Calculated properties

According to MACE-MPA-0 (machine-learned potential), trigonal ordered Mg0.75Hg0.25Se0.25S0.25Te0.5 (P3m1, no. 156) has a min. optical phonon freq. at Γ (imag. as negative) of 27.89 1/cm. According to PBEsol, tetragonal PbHgS2 (P-4m2, no. 115) has a min. optical phonon freq. at Γ (imag. as negative) of 17.33 1/cm. According to PBEsol, SrEuMg4Sb4 (P2/m) has a min. optical phonon freq. at Γ (imag. as negative) of 64.41 1/cm. At the SevenNet-l3i5 (machine-learned potential) level, tetragonal CsRbFCl (P4mm, no. 99) shows a min. optical phonon freq. at Γ (imag. as negative) of 18.21 1/cm. At the SevenNet-l3i5 (machine-learned potential) level, C15 HfZn2 (Fd-3m, no. 227) shows a min. optical phonon freq. at Γ (imag. as negative) of 85.94 1/cm. At the PBEsol level, CdZn2O3 (P63mc) (+2.4% uniaxial strain along [0001], other dimensions held) shows a min. optical phonon freq. at Γ (imag. as negative) of 32.65 1/cm. At the MACE-MPA-0 (machine-learned potential) level, tetragonal germanium dioxide (+0.75% biaxial strain in the (110) plane) shows a min. optical phonon freq. at Γ (imag. as negative) of 163.6 1/cm. At the SevenNet-l3i5+D3(BJ) (machine-learned potential) level, ScCu2GaO4 (C2/m) shows a min. optical phonon freq. at Γ (imag. as negative) of 93.71 1/cm.